Simulation summary

Calculations on the (100) surface of Na3AuO2 (P42/mnm) (9.7 Å film) with hybrid DFT (HSE06) yield an ionization potential of 4.4 eV.

With HSE12s, we obtain for the monoclinic Rb2SrSn2Se4(100) surface (C2/m) (7.9-Å-thick slab) an ionization potential of 5.0 eV.